(0001) ZnMg4Ca2 surface (R-3m), 22.2 Å thick by DFT (r2SCAN) => surface energy 0.64 J m⁻²
Hg4ZnS5 (I-4m2), (100) surface, 4.1 Å film by DFT (r2SCAN) (remark: doubtful: it includes the strain energy of another functional's geometry) => surface energy 0.22 J m⁻²
(010) IrTe5 surface (C2/m), 4.1 Å thick by DFT (r2SCAN) => surface energy 0.33 J m⁻²
(11-20) Mg2SrF6 surface (P-31m), 10.5 Å thick by DFT-PBEsol => surface energy 0.68 J m⁻²